We ran HSE06-D3(BJ)//r²SCAN+rVV10 with a ωB97M-V cluster correction on the etch step (*Si)3Si• + NF3(g) → (*Si)3SiF + NF2(g) (the dangling bond taking F from NF3) on Si(111), with one F on each top Si atom (1.15 nm² cell) (remark: r2SCAN+rVV10 missed its lab check on barriers; semilocal DFT tends to lower or remove radicals' barriers) and found that its activation barrier (from the adsorbed state) is 0.38 eV, its transition-state energy (relative to the separated reactants) is 0.25 eV, its reverse barrier (from the adsorbed products) is 3.56 eV and its overall barrier (largest rise from any state to a later one, desorption included) is 0.38 eV.
We ran HSE06-D3(BJ)//r²SCAN+rVV10 on the etch step (*NH)2(*O)SiF + HF(g) + HF(g) → (*NH)(*O)SiF2···*NH2 + HF(g) (HF adding across the Si-N back bond, with a second HF as the proton's relay; NH in place of two of the site's O neighbours) on hydroxylated (101) surface of α-cristobalite SiO2 with 4.9 single silanol groups nm⁻² (1.63 nm² cell) (remark: r2SCAN+rVV10 missed its lab check on barriers; a higher saddle may lie on the way; the saddle covers only a later part of the step) and found that its activation barrier (from the adsorbed state) is 0.46 eV and its transition-state energy (relative to the separated reactants) is -0.52 eV.